At the rev-vdW-DF2 level, the sublimation Ho(O2CtBu)3(s) → Ho(O2CtBu)3(g) (chain structure, space group P63/m, an ordered model of a disordered crystal) (remark: this method missed its lab check on differences between like compounds; the volume may be wrong, to judge by measurements; this functional's sublimation energies depend on the pseudopotentials) shows a static sublimation energy (no vibrations) of 259.2 kJ/mol and a sublimation enthalpy at 298 K of 252.9 kJ/mol. According to RPBE, cubic ZrN (zirconium mononitride) [Fm-3m] (shear plane (110), shear direction [1-10], remaining stresses zero) (remark: past the first instability in r2SCAN) has a true shear stress (at 14% shear strain) of 21.8 GPa, a true shear stress (at 17.5% shear strain) of 22.4 GPa, a true shear stress (at 21% shear strain) of 22.1 GPa and a true shear stress (at 24.5% shear strain) of 20.8 GPa. At the RPBE//rev-vdW-DF2 level, Zn(C<sub>2</sub>H<sub>5</sub>)<sub>2</sub>* → Zn(C<sub>2</sub>H<sub>5</sub>)* + C<sub>2</sub>H<sub>5</sub>* on Ru(0001) precovered with 15.7 Zn atoms/nm² (in-plane cell area 1.02 nm²) (remark: the reactant is unbound in this method, so this means little) shows an activation barrier from the adsorbed reactant of 0.28 eV. At the ωB97M-V/SMD//B3LYP-D4 level, the aqueous cleavage of the In-P bond of In(OH)2(H2O)-PH2 (a cluster model of InP) by acid hydrolysis with H3O⁺ (1 further explicit water, etchant at 1 mol/L, hydrolysis) (remark: this method missed its lab check; the metal has fewer neighbors than in many solids, so may react far more easily than its film; the metal may hold too few waters; with so few waters the barrier may be far off; ωB97M-V's barriers on metals are below measured ones) shows a Gibbs energy barrier at 25 °C (largest rise from the reactants or any minimum reached first) of 111.6 kJ/mol and a log10 of the Eyring rate per bond in s⁻¹ (25 °C, 1 mol/L of etchant) of -6.8.